Simulation summary

1. TaNbMoP3 (P3m1), Te on the P site (next to 3 Nb and 3 Ta), 1/12 substitution: optB86b-vdW (remark: doubtful: it includes the strain energy of another functional's geometry) substitution energy 2.54 eV
2. CoNi3GeSi3 (R3): HSE calculated band gap 0.00 eV
3. CaY2HfAs4 (P2/m), Bi on the Ca site, 1/4 substitution: GGA-PBEsol density of states within about 0.4 eV of the Fermi level 0.166 states/eV per atom
4. (10-10)-oriented GaAl2As3 surface (P6_3mc), 3.5-Å-thick slab: GW (G0W0 from r²SCAN) calculated band gap 3.88 eV
5. PbNbO3 (Pm-3m), neutral Nb vacancy, 40-atom cell: r²SCAN mean outward shift of the defect site's first shell of neighbours 0.090 Å, largest shift of a host atom 0.330 Å
6. HfCoNi4 (F-43m), neutral Co antisite on the Hf site, 24 atoms per supercell: GGA-PBEsol density of states within about 0.4 eV of the Fermi level 1.337 states/eV per atom, spin polarisation near the Fermi level -49.73 %, net spin moment of the cell 13.16 μB, largest spin moment on one atom 1.846 μB
7. Ga8As3Sb5 (Amm2), Te substituting for Sb (site 3 of 4), 1 in 10: GGA-PBEsol calculated gap between filled and empty levels 0.000 eV
8. Rb2AgBiCl6 (I4/m): GGA-PBEsol (remark: without LO-TO splitting) top optical phonon 264 cm-1